Calculated properties

zinc-blende SiC, Ge replacing C, charge +2, 2 unpaired electrons by HSE06 (partly with r2SCAN force constants) + T-matrix (remark: not checked against measurements; the defect's scattering is probably a little low; a weak resonance can come from the cell's size; leaves out scattering by the defect's spin or reorientation; rough, as its electronic state depends on the k-points) -> frequency of resonant phonon scattering 4.5 THz
diamond (C), substitutional Te, charge +2 by PBEsol (partly with r2SCAN force constants) + T-matrix (remark: not checked against measurements; from a small supercell, whose images affect the defect strongly) -> frequency of resonant phonon scattering 6.4 THz
β-Si3N4 [P63/m], interstitial O, charge -2 by r2SCAN + T-matrix (remark: not checked against measurements; the defect's scattering is probably a little low; a weak resonance can come from the cell's size; this method makes the pure crystal's conductivity far too high) -> frequency of resonant phonon scattering 5.4 THz
wurtzite AlN [P6_3mc], vacancy on Al's site, charge -3 by PBEsol (partly with r2SCAN force constants) + T-matrix (remark: not checked against measurements; the defect's scattering is probably a little low; a weak resonance can come from the cell's size; a lower structure may have been missed; this charge state may not be the stable one; rough, as a distortion around the defect is nearly unstable) -> frequency of resonant phonon scattering 2.7 THz
wurtzite GaN [P63mc], Bi on Ga's site, neutral by r2SCAN + T-matrix (remark: not checked against measurements) -> frequency of resonant phonon scattering 2.1 THz
diamond cubic Si, substitutional Au, charge -1 by r2SCAN + T-matrix (remark: not checked against measurements; rough, as its electronic state depends on the k-points; sensitive to a small gap between the defect's levels) -> frequency of resonant phonon scattering 1.8 THz
rock-salt MgO, Br replacing O, charge +1 by PBEsol (partly with r2SCAN force constants) + T-matrix (remark: not checked against measurements; the defect's scattering is probably a little low; a weak resonance can come from the cell's size) -> frequency of resonant phonon scattering 4.9 THz
zinc-blende BP, F replacing P, charge +1, 1 unpaired electron, F relaxed off the site by r2SCAN + T-matrix (remark: not checked against measurements; leaves out scattering by the defect's spin or reorientation) -> frequency of resonant phonon scattering 4.3 THz
cubic InP [F-43m], N replacing P, neutral by r2SCAN + T-matrix (remark: not checked against measurements) -> frequency of resonant phonon scattering 2.9 THz